First-principles data

Fe in #229, stretched along [110], otherwise unconstrained | GGA-PBEsol (remark: past the first instability in PBEsol) | interatomic distance for the most elongated Fe–Fe neighbor pair under 30% tensile strain: 2.863 angstrom | interatomic distance for the most elongated Fe–Fe neighbor pair under 32.5% tensile strain: 2.905 angstrom | interatomic distance for the most elongated Fe–Fe neighbor pair under 35% tensile strain: 2.947 angstrom | interatomic distance for the most elongated Fe–Fe neighbor pair under 37.5% tensile strain: 2.990 angstrom | interatomic distance for the most elongated Fe–Fe neighbor pair under 40% tensile strain: 3.034 angstrom